First-principles data

Task: estimate the r2SCAN+rVV10 result for W(CO)6 adsorbed on the bare (100) facet of Cu (0.99 intact molecules per nm²) (remark: at best metastable, as a reacted form is lower in r2SCAN+rVV10).
Answer: Bader net charge on the adsorbed molecule or its fragments -0.09 e and adsorbate-induced work function change -0.29 eV

Task: estimate the HSE06 on r2SCAN geometries result for an In atom (bonded to 5 O and 1 H; to 6 O without the defect; 1.90 Å from the defect) at an O vacancy with one H 2.0 Å away (charge -1; as H on metal; the missing O was bonded to 3 In and 1 Zn; the metals nearest to the vacant site are Zn at 1.5 Å, In at 2.0 Å, In at 2.3 Å, In at 2.8 Å and In at 3.0 Å) in amorphous In-Zn-O with In:Zn = 1:1 (remark: such values missed their lab check, which had only other elements; a learned potential made the glass; it may ionize in a larger cell; metals trap two of the electrons, and in HSE06 such forms are almost never as stable as charge +1).
Answer: ¹¹⁵In nuclear quadrupole coupling constant (C_Q) -232 MHz

Task: estimate the DD-PBE0 on HSE06 geometries result for a Be_B-Va_N pair in h-BN (experimental lattice parameters, charge state -1, S = 1/2, approximately C_2v symmetry).
Answer: total net spin on boron atoms 0.79 electrons, total net spin on beryllium atoms 0.09 electrons and total net spin on nitrogen atoms 0.12 electrons

Task: estimate the r2SCAN+rVV10//rev-vdW-DF2 result for cyclo[CH2CH2CH2CHCH2CH2CHCH]/η2-CuAl(001), Al/Cu termination, axes b < c < a (remark: the same calculation in rev-vdW-DF2 missed its lab check).
Answer: formation energy ΔEf with respect to gaseous CH4 and H2 7.12 eV

Q: What does r2SCAN+rVV10 give for t-Hf0.5Zr0.5O2:Ba (P42/nmc) with 3.12% Ba on the cation sublattice and 1.56% charge-compensating V_O on the O sublattice (in-plane cell vectors of the polar phase's (111) plane scaled by -3% biaxial strain, own orientation of lowest energy, one special quasi-random Zr16Hf15BaO63 cell) (remark: not checked against measurements; the tetragonal cell is distorted, and is tetragonal only on average)?
A: The calculated E_gap (counting any defect levels) is 4.48 eV.

Q: What does LAK on r2SCAN geometries give for an O atom (bonded to 1 Ga and 3 Zn; 3.99 Å from the defect) at an O vacancy with one H 2.6 Å away (charge -1; as H on metal; the missing O was bonded to 4 Zn; the metals nearest to the vacant site are Zn at 1.5 Å, Zn at 1.6 Å, Zn at 1.8 Å, Zn at 2.1 Å and Zn at 3.5 Å) in amorphous Ga-Zn-O with Ga:Zn = 1:2 (remark: such values missed their lab check; a learned potential made the glass; metals trap two of the electrons, and in HSE06 such forms are almost never as stable as charge +1)?
A: The ¹⁷O quadrupole coupling constant (C_Q) is -2.24 MHz.

Q: What does RPBE-D3//r2SCAN+rVV10 give for Si(OEt)4 adsorbed on fluorinated bixbyite In2O3(111), with 3.4 bridging F per nm² (0.56 intact molecules per nm²) (remark: not checked against measurements; a bond of the surface opens)?
A: The E_slab+ads − E_slab − E_ads,free is -1.23 eV.

Task: estimate the DFT-HSE06 result for a regular Ge-Si bond near the SiO2/Ge(001) interface (site in the amorphous SiO2 film, 0.2 Å off interface 2, bonds to 2 germanium, 1 oxygen and 1 silicon) (remark: one site in one model; the defect moves or rebonds away from this site).
Answer: total spin magnetisation in charge state +2 0.00 μB and shortest distance across the site, Ge-Si (charge state +2) 4.30 Å

Task: estimate the RPBE//rev-vdW-DF2 result for the decomposition of SiH2I2* to SiHI2* + H* over Ni/Si-terminated NiSi(111) in the presence of preadsorbed atomic chlorine (6.9 atoms/nm²) (supercell area of 1.16 nm²) (remark: the layer rearranges into a higher form than its reference, and a lower one may exist).
Answer: ETS − E(separately adsorbed products) 0.53 eV

Q: What does r2SCAN ΔSCF give for the point defect La_Zr in zircon (ZrSiO4) (charge -1, atom: Si with 4 O at 1.61 to 1.63 Å, 3.1 Å from the defect) (remark: such values missed their lab check; the frozen core may make Si's shifts 10 to 20% too large)?
A: The Si 2p core-electron binding energy shift (ΔCEBE) relative to the pristine lattice is -0.45 eV, the initial-state contribution to the Si 2p core-level shift relative to the perfect crystal is -0.45 eV and the ΔEB(Si 2p) due to final-state effects (vs. the pristine host) is 0.00 eV.

Task: estimate the r2SCAN+rVV10 result for a Cl atom (bonded to In, and to Hf of the surface; one of 2 alike) of intact adsorbed InCl3 on hydroxylated (-111) surface of monoclinic HfO2 with 2.3 terminal and 2.3 bridging OH groups per nm² (adsorption density 0.76 nm⁻²).
Answer: r(Cl-In) 2.47 angstrom, adsorbate–surface Cl–Hf bond length 2.71 angstrom and vertical offset Δz from the highest non-H atom of the pre-adsorption surface 0.9 angstrom

Q: What does DFT-r2SCAN give for a Va_As-H_i pair in zinc-blende GaAs (charge 0, Cs symmetry, local vibrational mode: the highest of 3, mainly a stretch of Ga-H) (remark: the cell may be too small; the neighbours' giving way would lower it by roughly 1%)?
A: The single-mode anharmonic fundamental ν01 is 1696 cm⁻¹, the anharmonic first-overtone frequency is 3287 cm⁻¹, the anharmonic fundamental ν01 after H → D isotopic substitution is 1228 cm⁻¹, the hydrogen-to-deuterium ratio of anharmonic vibrational wavenumbers is 1.381 and the anharmonic frequency shift relative to the harmonic value is -5.7 %.

Task: estimate the ωB97M-V/SMD//B3LYP-D4 result for the aqueous oxidation of the Si-Ge bond of SiH2-Ge on an edge of a ten-atom cage cut from silicon and capped with H, as on a (100) face, with Si elsewhere (a cluster model of SiGe) by peracetic acid (+3 explicit H2O, 1 M etchant, 1-step oxidation) (remark: this method missed its lab check; the change with temperature is unreliable; a structure keeps a stray imaginary mode; ωB97M-V's barriers for Ge and SiGe are far above those from measured etch rates).
Answer: Gibbs free energy barrier at 80 °C (largest rise from the reactants or any preceding minimum) 126.2 kJ/mol and log₁₀(k_TST/s⁻¹) per bond (80 °C, [etchant] = 1 M) -5.8

Q: What does r2SCAN+rVV10 give for SiH2(NHtBu)2 adsorbed on fluorinated bixbyite Y2O3(111), with 3.1 bridging F per nm² (0.52 intact molecules per nm²)?
A: The Bader net charge on the adsorbed molecule or its fragments is 0.06 e and the vacuum level shift ΔE_vac due to adsorption is -0.08 eV.

Q: What does DFT-HSE06 give for Mg on Ge's site in alpha-quartz GeO2 (P3121) (net spin 0 μB at charge 0 and 1 μB at charge -1, in a metastable form at charge -1) (remark: it has rearranged away from the named sites; one vibration describes it poorly; such barriers missed their lab check, and real ones can be far lower)?
A: The classical barrier to electron trapping by the defect in charge state 0, from configuration-coordinate curves is 0.53 eV and the height of the crossing point above the initial-state minimum in the configuration coordinate diagram, hole capture at q = -1 is 2.42 eV.

Task: estimate the r2SCAN+rVV10 result for a Cl atom (in Cl2HO3Si; bonded to Si; one of 2 alike) of the adsorbed product of the step O-SiHCl2* + O3 → O-SiCl2(OOOH)* (earlier: SiHCl3 binds at O-H and loses Cl as HCl) on hydroxylated α-cristobalite SiO2(101) (single silanols, 4.9 OH/nm²) (adsorption density 0.61 nm⁻²) (remark: the product may have lower forms).
Answer: r(Cl-Si) 2.01 angstrom and vertical offset Δz from the highest non-H atom of the pre-adsorption surface 2.7 angstrom

Q: What does r2SCAN+rVV10 give for the reaction N-SiH2(NEt2)* + NH2 → N-SiH2(NEtCHMe)* + NH3 (hydrogen abstraction by a radical; following N-H* + SiH2(NEt2)2 → N-SiH2(NEt2)* + HNEt2; the grafted Si is bonded to one NH of the surface) on β-Si3N4(0001) functionalized with 6.0 NH2 and 6.0 NH per square nanometer (cell area 1.50 nm²) (remark: not checked against measurements; no other adsorption site was searched)?
A: The adsorption energy E_ads of the reactant (negative = exothermic) is -0.12 eV.

Task: estimate the PBE0-D3(BJ)/SMD//B3LYP-D4 with 12 explicit outer waters result for the reduction [Sn(C6H5O7)(OH)2(H2O)]⁻ + 2 H⁺ + 2 e⁻ → [Sn(C6H5O7)(H2O)]⁻ + 2 H2O in aqueous solution (ligand, in any protonation state: citrate) (remark: the method's mean absolute error on like measurements is 0.19 V).
Answer: standard half-cell reduction potential versus SHE 0.12 V

Q: What does DFT-HSE06 give for V_O + H near the interface of amorphous Al2O3 on beta-Ga2O3(-201) (6.0 Å into β-Ga2O3 from interface 1) (remark: one site in one model; the passivant doesn't stay bonded at the defect; its depth differs with its charge; not checked against measurements)?
A: The binding energy (positive if bound) relative to a free H atom (Fermi level at the VBM of β-Ga2O3) is 4.91 eV and the binding energy (positive if bound) relative to a free H atom (Fermi level at mid-gap of β-Ga2O3) is 2.82 eV.

Q: What does optB86b-vdW on r2SCAN geometries give for dissolved Co in NbSi2 (P6222) (rich limits set by the pure elements or spontaneous vacancies, ignoring other compounds) (remark: not checked against measurements)?
A: The activation energy for interstitial diffusion at equilibrium under Nb-rich conditions, referenced to the most stable site is 2.75 eV and the activation energy for interstitial diffusion at equilibrium under Si-rich conditions, referenced to the most stable site is 2.88 eV.

Q: What does rev-vdW-DF2 give for Ru(CH2CHCHCH2)(CO)3 adsorbed on the Ru(0001) surface precovered with 7.5 × 10^14 NH/cm² (supercell area of 1.59 nm²) (remark: a ligand is bound by another atom than usual; the layer has a lower arrangement that the search missed)?
A: The minimum Ru-Ru bond length between adsorbate and surface is 2.60 angstrom, the shortest adsorbate-to-substrate C–Ru bond distance is 1.99 angstrom, the largest Ru-C bond length inside the adsorbate is 2.35 angstrom, the longest C-C bond length in the adsorbate is 1.45 angstrom, the largest C-O bond length inside the adsorbate is 1.25 angstrom and the d_Ru–O of the adsorbed species is 2.30 angstrom.

Q: What does HSE06-D3(BJ)//r2SCAN+rVV10 give for the etch step *Ga + *NH2 + HBr(g) → *Ga-Br + NH3(g) (HBr turning NH2 into NH3; once the site has reacted with 2 HBr) on pristine GaN(10-10) (cell area 0.99 nm²) (remark: not checked against measurements)?
A: The energy of the separated products relative to the separated reactants is 0.22 eV.

Q: What does optB86b-vdW on r2SCAN geometries give for vacancy-mediated calcium diffusion in tungsten silicide WSi2 (I4/mmm, No. 139) (substitutional on the Si site, paired with V_Si) (remark: the same calculation in r2SCAN missed its lab check; may not be converged with the cell's size)?
A: The Ea for diffusion at constant cv is 0.50 eV.

Q: What does DFT-r2SCAN give for Ag (Fm-3m) (in tension along [100], other stresses relaxed) (remark: past the first instability in r2SCAN)?
A: The elastic strain energy per atom under a tensile strain of 27.5% is 197.9 meV atom⁻¹, the elastic strain energy per atom under a tensile strain of 30% is 229.9 meV atom⁻¹, the elastic strain energy per atom under a tensile strain of 32.5% is 262.4 meV atom⁻¹, the elastic strain energy per atom under a tensile strain of 35% is 295.2 meV atom⁻¹, the elastic strain energy per atom under a tensile strain of 37.5% is 328.0 meV atom⁻¹ and the elastic strain energy per atom under a tensile strain of 40% is 360.4 meV atom⁻¹.